{"formula": "interstitial C near the interface of amorphous Al2O3 on amorphous InGaZn4O7", "case": "5.7 Å into the amorphous InGaZn4O7 from interface 2, bonded to 3 O at charge +4, bonded to 1 In + 2 O at charge +2", "xc": "hybrid DFT (HSE06)", "remark": "one site in one model; one charge is only metastable; the glass itself may hold the carrier; includes a wider rearrangement of the stack; not converged with the cell's size; an unsure charge correction; its depth differs with its charge; this method missed its lab check", "thermodynamic transition level ε(+4/+2) relative to the valence band maximum of amorphous InGaZn4O7 [eV]": 2.65, "conduction band minimum of amorphous InGaZn4O7 minus the (+4/+2) charge transition level [eV]": -0.17, "thermodynamic transition level ε(+4/+2) relative to the valence band maximum of amorphous Al2O3 [eV]": 2.91, "conduction band minimum of amorphous Al2O3 minus the (+4/+2) charge transition level [eV]": 2.53}
{"formula": "substitutional zinc (Zn_Hf) near the interface in an amorphous HfO2-on-InGaZn4O7 stack, both layers amorphous", "case": "within a-HfO2, 1.0 Å beyond interface 2, first shell of 7 O", "xc": "TASK", "remark": "one site in one model; involves a charge at which the stack's own anions bond to each other; not converged with the cell's size; the same calculation in HSE06 missed its lab check", "thermodynamic transition level ε(0/-2) relative to the valence band maximum of amorphous InGaZn4O7 [eV]": 0.74}